Calculated properties

At the ωB97X-D3(BJ) level, gaseous PbBr (name: lead monobromide) shows a d(Pb–Br) of 2.577 Å.

According to ωB97X-D3(BJ), gaseous PbBr2 (name: lead dibromide) has a distance between the central Pb atom and a coordinating Br atom of 2.573 Å and a Br-Pb-Br bond angle of 99 degrees.